Q: What does r2SCAN give for Al(B) (3-fold site) in α-LaB3O6 (1 in every 12 substituted) (remark: doubtful: the cell isn't fully relaxed)?
A: The substitution energy is -0.94 eV.

Q: What does PBEsol give for ordered In0.5Al0.5Se(0 1 0) (P-1) (film thickness 15.1 Å)?
A: The electron affinity is 4.14 eV.